Computed values

Formula, Symmetry, System, Functional, Electron affinity χ [eV]
K₅AuP₂(11-20) surface, "R-3m, no. 166", 8.3 Å thick, HISS+SOC, 2.23
Hf₂PtS₃Se₃, -, free-standing 2D crystal, PBEsol, 4.75